Calculated properties

The reaction Ru(PhEt)(Et-chd·H)* + H2 → RuH(PhEt)* + Et-chd·H2 on methylated amorphous SiO2 (a model of SiOCH), with 2.8 Si-CH3 and 1.4 OH per nm², carrying the product of O-H* + Ru(PhEt)(Et-chd) → O-Ru(PhEt)(Et-chd·H)* (A = 1.45 nm² per cell) was studied in ωB97M-V//r2SCAN+rVV10 (remark: not checked against measurements; a higher saddle may lie on the way; a lower path may exist; an unconfirmed saddle; its electronic state is in doubt; one patch of a glass that a learned potential made; the slab may have a lower form), where its energy barrier with respect to the adsorbed state equals 1.44 eV and its transition-state energy referenced to the reactants at infinite separation equals 1.37 eV.
Within DFT (PBEsol), vacancy-compensated Be-doped Pca2₁ Hf₀.₅Zr₀.₅O₂, Be on 3.12% of cation sites and vacancies on 1.56% of O sites ((111) epitaxial film, +2% biaxial strain, alloy modeled by one Zr₁₆Hf₁₅BeO₆₃ SQS) (remark: not checked against measurements) is found to have an εr^S (static, mean) of 27.5, a film k value (static, out-of-plane, fixed strain) of 28.2, an average ion-clamped dielectric constant ε∞ of 5.21, a clamped static relative permittivity along a (long axis) of 22.4, an εb at fixed strain (static) of 30.4 and a clamped static relative permittivity along the polar axis c of 29.8.
Within DFT (PBEsol), monoclinic (P21/c) ZrO2 with La on 12.5% of the cation sites and compensating vacancies on 3.12% of the O sites (stress-free, one quasi-random Zr28La4O62 cell) (remark: not checked against measurements) is found to have a shortest lattice parameter of the pseudocubic cell of 5.207 angstrom, an intermediate pseudocubic lattice parameter of 5.257 angstrom and a largest of the three pseudocubic cell lengths of 5.349 angstrom.
B(Ge) in α-quartz GeO₂ (charge 0, spin 1/2, about C1 symmetry, nucleus: B with 3 O at 1.37 to 1.38 Å, part of the defect, 2.53 Å from the atom with the most spin) was studied in r2SCAN on HSE06 geometries (remark: in a test radical the isotropic part was over 25% off the all-electron value), where its isotropic hyperfine parameter a for ¹¹B equals -0.47 MHz and its ¹¹B anisotropic hyperfine constant b (A∥ = a + 2b) equals 1.22 MHz.
Bi-doped antipolar orthorhombic Pbca ZrO₂ with 18.8% Bi on the cation sites and 4.69% charge-compensating O vacancies on the O sites (fully relaxed, single Zr₂₆Bi₆O₆₁ SQS) was studied in r2SCAN+rVV10, where its volume per cation equals 35.08 Å3.
Within a mean-field microkinetic model on RPBE//rev-vdW-DF2 (worse than guessing on published processes), the MoSi₂ film grown by thermal ALD from sequential MoCl₄ and Si₃H₈ exposures, in that order, on Si-terminated tetragonal-phase MoSi₂(112) (doses: 10 Pa for 2 s then 100 Pa for 10 s, with 5 s purges) (remark: this model missed its lab check; some by-products' volatility is assumed; saturation is unsure, as dense layers rebuild the surface; no growth of MoSi2; that may be false, as this functional puts deposition too far uphill) is found to have a net Mo gain per ALD cycle at a substrate temperature of 300 °C of -0.029 atoms/nm² and a net Si gain per ALD cycle at a substrate temperature of 300 °C of -0.058 atoms/nm².
Within ωB97M-V with measured sublimation enthalpies, the reaction Ru(C6H6)(chd)(g) → Ru(s) + chd(g) + C6H6(g) (chd: 1,3-cyclohexadiene) (remark: this method missed its lab check) is found to have a ΔrH(298 K) of -1.21 eV.
Within scalar-relativistic r2SCAN, an isolated pair of neutral Mo and Hg atoms (lowest electronic state found, classical scattering by the repulsive part of the potential, Mo striking Hg at rest, by laboratory energy) (remark: not checked against measurements) is found to have a nuclear stopping cross-section εn at an incident energy of 148 eV of 356 eV Å², a nuclear stopping cross-section εn at an incident energy of 444 eV of 683 eV Å², a nuclear stopping cross-section εn at an incident energy of 1478 eV of 1330 eV Å² and a nuclear stopping cross-section εn at an incident energy of 4435 eV of 2220 eV Å².
antipolar HfO₂ (orthorhombic, Pbca, No. 61) with cation-site occupancies of 12.5% Y and 6.25% Ce and a compensating O-site vacancy fraction of 3.12% (fully relaxed, single Hf₂₆Y₄Ce₂O₆₂ SQS) was studied in HSE06 on r2SCAN+rVV10 geometries (remark: not checked against measurements), where its theoretical energy gap (counting any defect levels) equals 3.6 eV.
H diffusion toward the bulk at the Sc-terminated ScSi(010) surface (axes c < a < b, 1.7 H atoms/nm², from its most stable site on the surface to that up to 2.15 Å deep) was studied in r2SCAN+rVV10 on rescaled rev-vdW-DF2 geometries (remark: not checked against measurements), where its overall classical barrier height (ZPE excluded) equals 1.49 eV.
the gas-phase dissociative electron attachment e⁻ + SiCl(NMe2)3 → Si(NMe2)3⁻ + Cl was studied in ωB97M-V//ωB97X-D3(BJ) (remark: not checked against measurements), where its thermodynamic threshold energy at 0 K equals 4.09 eV.
the gas-phase dissociation Hf(SiMe3)Cl3 → HfCl3 + SiMe3 was studied in r2SCAN-D4//ωB97X-D3(BJ) (remark: not checked against measurements), where its D_0 equals 2.53 eV.
BO adsorbed on Al/Rh-terminated RhAl(110) was studied in RPBE//rev-vdW-DF2 (remark: the same calculation in rev-vdW-DF2 missed its lab check), where its formation energy w.r.t. BH₃(g) + H₂O(g) + H₂(g) equals -1.73 eV.
Within LAK on r2SCAN geometries, an In atom (bonded to 5 O at 2.10 to 2.21 Å) in amorphous multicomponent oxide with In, Ga and Zn cations in a mole ratio of 2:1:1 (defect-free, melt-quenched sample 4) (remark: such values missed their lab check, which had only other elements; a learned potential made the glass) is found to have a ¹¹⁵In NQCC (C_Q) of -192 MHz.
Within rev-vdW-DF2, the reaction ScCl3* + Al* → ScCl2* + AlCl* on Al/Sc-terminated Al3Sc(111) (remark: this method missed its lab check) is found to have an activation energy Ea (reference: reactants adsorbed separately) of 0.93 eV.
Within scalar-relativistic r2SCAN, an isolated pair of neutral Ne and Y atoms (lowest electronic state found, relative to the separate atoms) (remark: not checked against measurements) is found to have an interaction potential at an internuclear distance of 3 Å of 0.073 eV and an interaction potential at an internuclear distance of 3.25 Å of 0.038 eV.
SiCl3F adsorbed on Si-terminated C54-TiSi2(111) was studied in RPBE//rev-vdW-DF2 (remark: the same calculation in rev-vdW-DF2 missed its lab check), where its adsorption energy E_ads (negative = bound) equals 0.20 eV and its ΔEf [HF(g)/SiH₄(g)/HCl(g)/H₂(g) reference] equals -3.01 eV.
The reaction Mo(PhEt)2 → C16H19Mo* + H* (by C-H scission; Mo(PhEt)2 = bis(ethylbenzene)molybdenum) on clean Mo(110) (1.12 nm² surface unit cell, gas-phase pressure of 10 Pa) was studied in transition-state theory on rev-vdW-DF2//r2SCAN+rVV10 (remark: this method missed its lab check on sticking probabilities; a lower path may exist; a structure isn't fully relaxed; crowded by its periodic images; the adsorbed molecule has a nearly broken bond), where its log10(r_net / s⁻¹) per site at 150 °C, competing reactions neglected equals 4.2, its log10(r_net / s⁻¹) per site at 250 °C, competing reactions neglected equals 4.1, its log10(r_net / s⁻¹) per site at 350 °C, competing reactions neglected equals 4.1 and its log10(r_net / s⁻¹) per site at 450 °C, competing reactions neglected equals 4.0.
A Ga atom (neighbours O at 1.93, 1.98, 2.02 and 2.03 Å; nearest metal Ga at 2.72 Å; 1.66 Å from the defect) with the most spin in its sphere at an O vacancy (charge +1; the missing O was bonded to 3 Ga; nearest metals Ga at 1.7 Å, Ga at 1.7 Å, Ga at 2.5 Å, Ga at 3.1 Å and Ga at 3.1 Å) in glassy Ga₂O₃ was studied in r2SCAN meta-GGA (remark: a learned potential made the glass; this form is never the stable one in HSE06), where its s contribution to the local spin moment in the PAW sphere equals 0.106 electrons, its p spin population ρp inside the atom's PAW sphere equals 0.078 electrons and its d-orbital spin population in the atom's PAW sphere equals 0.012 electrons.
A C atom (in C10H14InO4; bonded to O and 2 C; one of 4 alike) of the adsorbed product of the step O-H* + In(acac)3 → O-In(acac)2* + Hacac on am-InGaZnO₄ with a surface OH concentration of 6.9 per nm² (θ = 0.86 nm⁻²) was studied in PBEsol ΔSCF on r2SCAN+rVV10 geometries (remark: not checked against measurements; one small patch, and a learned potential made the glass; the surface is metastable, as it has a lower form; the product may have lower forms; less sure, as electrons probably drifted into a level that the hole pulls down), where its core-level C 1s binding-energy shift (relative to C bonded to O and 2 C in gaseous In(acac)3) equals -0.32 eV.
the gas-phase dissociative electron attachment e⁻ + EtCOMe → CH3CH2CO + CH3⁻ (parent molecule: 2-butanone) was studied in PBE0-D3(BJ)//ωB97X-D3(BJ) (remark: not checked against measurements), where its thermodynamic threshold energy at 0 K equals 3.60 eV.
the gas-phase ion-pair formation e⁻ + tBuNHNH2 → NHtBu⁺ (rearranged) + NH2⁻ + e⁻ (parent molecule: tert-butylhydrazine) was studied in PBE0-D3(BJ)//ωB97X-D3(BJ) (remark: not checked against measurements), where its thermodynamic threshold energy at 0 K equals 7.03 eV.
Within r2SCAN meta-GGA, a Hᵢ-Mn(Ga) pair in GaN (charge +1, Cs symmetry, local vibrational mode: the 3rd highest of 4) (remark: may lie within the host's longitudinal optical band) is found to have a harmonic frequency of 766 cm-1.
A Cl atom (in ClSi; bonded to Si) of the adsorbed product of the step SiH2Cl2 → SiH2Cl* + Cl* on bare W(110) (coverage 0.88 per nm²) was studied in PBEsol ΔSCF on r2SCAN+rVV10 geometries (remark: its lab check passed, but had no case like this; the product may have lower forms), where its Cl 2p3/2 core-level binding energy relative to EF (calibrated against one experimental peak) equals 199.41 eV.
Within HSE06 ΔSCF on r2SCAN+rVV10 geometries, a C atom (bonded to 2 C and N) of intact adsorbed aniline on OH-terminated m-ZrO₂(1̄11) (4.5 bridging OH nm⁻²) (θ = 0.75 nm⁻²) (remark: its lab check passed, but had no case like this; a bond of the surface opens) is found to have an EB(C 1s) (adsorbate-free surface E_vac = 0, calibrated to one experimental line) of 290.67 eV.
Al-doped tetragonal (P42/nmc) HfO₂ with Al on 6.25% of cation sites and compensating vacancies on 1.56% of O sites (epitaxially strained to the (111) plane of the polar phase at +2% biaxial strain, in its own lowest-energy orientation, single Hf₃₀Al₂O₆₃ SQS) was studied in DFT (PBEsol) (remark: not checked against measurements; the tetragonal cell is distorted, and is tetragonal only on average), where its shortest lattice parameter of the pseudocubic cell equals 5.065 angstrom, its intermediate pseudocubic lattice parameter equals 5.070 angstrom and its largest of the three pseudocubic cell lengths equals 5.225 angstrom.
Within HSE06 hybrid DFT, a N(O)-C(O) pair in monoclinic HfO₂ (No. 14) (charge +2, spin 1/2, on the O site with 3 Hf at a mean 2.08 Å and the O site with 3 Hf at a mean 2.08 Å, about C1 symmetry, nucleus: O with 4 Hf at 2.12 to 2.25 Å, 2.59 Å from the atom with the most spin) is found to have a principal component of A(¹⁷O) with the smallest absolute value of -10.1 MHz, a ¹⁷O principal hyperfine coupling constant (middle by magnitude) of -10.1 MHz, a ¹⁷O A-tensor eigenvalue of largest magnitude of -18.6 MHz and a core-polarization contribution to the ¹⁷O isotropic hyperfine coupling constant of 1.88 MHz.
Within r2SCAN+rVV10, the reaction Si-C + NH3 → Si-NH2 + H-C of one molecule with one Si-C bond in a-SiOC (9 at.% C, H-free, Si₄₂C₁₀O₆₄ supercell) (at a representative 1.97 Å Si–C bond, with the attacked Si coordinated by 3 O and 1 C, and the leaving C by 4 Si at 100°, 110° and 111° to that bond) (remark: not checked against measurements; the glass is a bond-switching model; other bonds change too) is found to have a pre-reaction complex (PRC) formation energy from the free gas molecule and the empty glass host of 1.38 eV.
thermally driven ALD of rhodium on the (211) face of Rh from successive pulses of Rh(C5H7O2)(CO)₂, O₃ and H₂ (doses: 10 Pa for 2 s then 100 Pa for 10 s then 100 Pa for 10 s, with 5 s purges, acac: acetylacetonate) was studied in a mean-field microkinetic model on rev-vdW-DF2 (worse than guessing on published processes) (remark: this model missed its lab check; every site acts as a step edge in the model; the precursor already loosens a ligand as it lands; the model has no sink for the precursor's carbon, so any that stays limits growth; saturation is unsure, as dense layers rebuild the surface; self-limited growth), where its net Rh gain per ALD cycle at a substrate temperature of 100 °C equals 2.1 atoms/nm², its net Rh gain per ALD cycle at a substrate temperature of 200 °C equals 3.6 atoms/nm², its net Rh gain per ALD cycle at a substrate temperature of 300 °C equals 3.5 atoms/nm² and its net Rh gain per ALD cycle at a substrate temperature of 400 °C equals 3.9 atoms/nm².
Within ωB97M-V//ωB97X-D3(BJ), gaseous CF3OCF3 (name: bis(trifluoromethyl) ether) is found to have an energy of the relaxed cation relative to the cation at the neutral geometry of -1.09 eV.
Within transition-state theory on rev-vdW-DF2//r2SCAN+rVV10, the reaction HfCl4 → HfCl3* + Cl* at a full inhibitor layer of butanal (bound by butanal → C4H7O* + ½ H2; 5.6 per nm²) on clean TiN(100) surface (1.78 nm² surface unit cell, gas-phase pressure of 10 Pa) (remark: not checked against measurements; an unconfirmed saddle; its electronic state is in doubt; other bonds change too; the product can fall back, so it assumes a further step that takes 1 s; with estimated vibrations) is found to have a log10(r_net / s⁻¹) per site at 150 °C, competing reactions neglected of -3.3, a log10(r_net / s⁻¹) per site at 250 °C, competing reactions neglected of -5.2 and a log10(r_net / s⁻¹) per site at 350 °C, competing reactions neglected of -6.4.
Within HSE06 hybrid DFT, Mg2Cu (Fddd) (with a the shortest axis and c the longest) (remark: not checked against measurements) is found to have a combined area of the spin-up and spin-down Fermi surfaces of 21.9 Å⁻², an average carrier speed at the Fermi level of 10.9 ×10⁵ m/s and a DOS at EF of 0.240 states/(eV atom).